Formula & Symmetry & Case & Theory & Specific surface energy [J m-2] \\
\hline
orthorhombic MgPb$_2$Sn$_2$Se$_5$(100) surface & Imm2, #44 & 8.3 Å film & r²SCAN & 0.28 \\
orthorhombic VW(001) surface & Imma, #74 & 8.7 Å film & PET-OMAD-S (machine-learned potential) & 3.14 \\
hexagonal YZr$_3$(0001) surface & P6$_3$/mmc, #194 & 7.8 Å film & PET-OMat-S (machine-learned potential) & 1.39 \\
monoclinic BaHfWN$_4$(110) surface & P2$_1$/m, #11 & 7.9 Å film & GGA-PBEsol & 0.90 \\